With DFT (LDA), we obtain for HfPtGe [F-43m] (on the lattice of TiPtGe) a ⟨dNN⟩ of 2.542 Å and an average Hf-site bond length (4 nearest neighbors) of 2.542 Å.
With DFT-PBEsol, we obtain for monoclinic Ni4SiGe3 [Pm] (uniaxial strain ∥ [001]: +2%, transverse dimensions constant) a ⟨dNN⟩ of 2.320 Å, a shortest center-to-vertex distance in the Si coordination polyhedron of 2.269 Å and a longest Si bond length in the first coordination shell of 2.453 Å.
With rev-vdW-DF2, we obtain for a sheet of GeSc2Te4 (+2.4% in-plane biaxial strain) a ⟨dNN⟩ of 2.864 Å, a vertical height h between the lowest and highest atoms of 10.76 Å, a shortest center-to-vertex distance in the Te coordination polyhedron of 2.804 Å and a longest Te bond length in the first coordination shell of 3.058 Å.
With DFT (r2SCAN), we obtain for tetragonal intermetallic La2Ni2In [P4/mbm] (shear strain of +1.5% between the [110] and [001] directions) a ⟨dNN⟩ of 2.796 Å, a shortest center-to-vertex distance in the Ni coordination polyhedron of 2.535 Å and a longest Ni bond length in the first coordination shell of 3.052 Å.